GGA-PBEsol run on SrCu2O2 [I4_1/amd], Pt_Cu defect, site fraction 1/12 finished: substitution energy E_sub = 1.06 eV
GGA-PBEsol run on Ru2RhCo4 [Cm] finished: D(E) averaged from about 0.4 eV below to about 0.4 eV above EF = 1.342 states/eV per atom, spin polarization near EF = -21.25 %, max. atomic spin moment ms = 1.615 μB
HSE run on Hg2ZnSeTe2 [P3m1], V_Hg^0 defect (next to 1 Se and 3 Te), relative to the pure elements, supercell of 24 atoms (remark: doubtful: it includes the strain energy of another functional's geometry) finished: energy of formation = 1.87 eV
TASK run on ordered In0.5Ga0.5N [Amm2], V_Ga^0 defect (site 2 of 2), 32-atom supercell finished: net spin magnetisation per cell = 3 μB, max. atomic spin moment ms = 0.652 μB
HSE run on LaCu2Zn10 [P-1], neutral Cu vacancy, 26-atom cell finished: D(E) averaged from about 0.4 eV below to about 0.4 eV above EF = 0.311 states/eV per atom
PET-MAD-S 1.6 (machine-learned potential) run on Li6La2Ag7Au [Pm] finished: G_VRH = 15.22 GPa, Hill Young's modulus EH = 41.25 GPa, highest Γ-point phonon frequency of the simulation cell = 424.3 cm⁻¹, Li3LaAg4–Li3LaAu4 mixing energy (R-3m endmembers as reference) = -13.06 meV atom⁻¹, Poisson's ratio (Hill) = 0.355, longitudinal wave velocity of the polycrystalline aggregate = 3.146 km s⁻¹
MS0 run on TiNbCAs [P-3m1] finished: D(E) averaged from about 0.2 eV below to about 0.2 eV above EF = 0.230 states/eV per atom
optB88-vdW run on WMo2Ge6(010) slab [Immm], film thickness 16.4 Å finished: D(E) averaged from about 0.2 eV below to about 0.2 eV above EF = 0.542 states/eV per atom
PBEsol+DMFT run on Na2Fe2OSe2 [I4/mmm], (100) surface, 8.0 Å film finished: calculated band gap Eg = 0.00 eV
MS0 run on ordered W0.5Mo0.5Al [P4mm] finished: D(E) averaged from about 0.4 eV below to about 0.4 eV above EF = 0.496 states/eV per atom
GGA-PBEsol run on La3As2S [Immm] finished: volume = 27.2 Å³/atom
GGA-PBEsol run on potassium iron trifluoride (KFeF3) [Pm-3m], O_F defect, dopant: O, 16.7% (remark: doubtful: the result may have an error that comes from the set-up or the analysis) finished: max. atomic spin moment ms = 3.557 μB
GGA-PBEsol run on RbGdTe4 [P4/nbm] finished: enthalpy of formation = -0.95 eV/atom
BEEF-vdW run on TiCu3Zn4 [P4/mmm], Pd_Cu defect (site 3 of 3), site fraction 1/12 (remark: doubtful: it includes the strain energy of another functional's geometry) finished: substitution energy E_sub = -0.59 eV
TM run on wolframite-type MgMoO4 [P2/c], (001) surface, 7.3 Å film (remark: doubtful: it includes the strain energy of another functional's geometry) finished: surface formation energy = 1.26 J/m²
EAM (force field) run on TiW5PtAl [Pmm2] finished: G_VRH = 105.1 GPa, Hill Young's modulus EH = 277.6 GPa, highest Γ-point phonon frequency of the simulation cell = 395.2 cm⁻¹, Poisson's ratio (Hill) = 0.321, longitudinal wave velocity of the polycrystalline aggregate = 5.213 km s⁻¹, polycrystalline transverse sound velocity = 2.679 km s⁻¹